Calculated properties

Calculations on HCHO adsorbed on (111)-oriented rhodium after prior adsorption of 1.9 C₅H₅ groups per nm² (surface cell area 1.57 nm²) with RPBE//rev-vdW-DF2 (remark: the same calculation in rev-vdW-DF2 missed its lab check on clean surfaces; the clean surface's cell may differ in width) yield a change in E_ads with respect to the pristine surface (positive = less strongly bound) of 0.08 eV.

Calculations on HI adsorbed on Ru(0001) precovered with 6.9 CH3 per nm² (1.02 nm² cell) with RPBE//rev-vdW-DF2 (remark: the same calculation in rev-vdW-DF2 missed its lab check on clean surfaces; an adsorbed state may be short-lived; it binds differently on the clean surface) yield a change in E_ads with respect to the pristine surface (positive = less strongly bound) of 0.25 eV.

With r2SCAN+rVV10//rev-vdW-DF2, we obtain for CHOH on the (110) surface of molybdenum precovered with 1.7 C6H6 species per nm² (surface cell area 1.75 nm²) (remark: the same calculation in rev-vdW-DF2 missed its lab check on clean surfaces; an adsorbed state may be short-lived; the clean surface's cell may differ in width) a change in E_ads with respect to the pristine surface (positive = less strongly bound) of 0.13 eV.

With r2SCAN+rVV10//rev-vdW-DF2, we obtain for SiH3CH3 adsorbed on Si-terminated Mo3Si(110) precovered with 7.4 Br per nm² (1.35 nm² cell) (remark: the same calculation in rev-vdW-DF2 missed its lab check on clean surfaces; it binds differently on the clean surface) a change in E_ads with respect to the pristine surface (positive = less strongly bound) of 1.30 eV.

With rev-vdW-DF2, we obtain for the H adatom on Co/Si-terminated CoSi(100) at an initial P coverage of 5.1 nm⁻² (surface cell area 1.56 nm²) (remark: this method missed its lab check on clean surfaces; the clean surface's cell may differ in width) a change in E_ads with respect to the pristine surface (positive = less strongly bound) of 0.03 eV.

Calculations on IrCl(CO)3 adsorbed on Ir(111) with an Zn precoverage of 15.5 nm⁻² (surface cell area 1.03 nm²) with rev-vdW-DF2 (remark: this method missed its lab check on clean surfaces; it may split as it lands; it binds differently on the clean surface) yield a change in E_ads with respect to the pristine surface (positive = less strongly bound) of 1.94 eV.